DFT results

amorphous SiO2 with 4.1 Si-CH3 per nm², reaction HfCp(NMe2)3 → Hf(C5H5)(NMe2)2* + NMe2* (opening one of the surface's Si-O bonds; HfCp(NMe2)3 = (cyclopentadienyl)tris(dimethylamido)hafnium), 1.45 nm² cell by HSE06-D3(BJ)//r2SCAN+rVV10 (remark: not checked against measurements; may include the release of crowding strain; one patch of a glass that a learned potential made; the slab may have a lower form) → ΔE_rxn (separated reactants → adsorbed products) -0.51 eV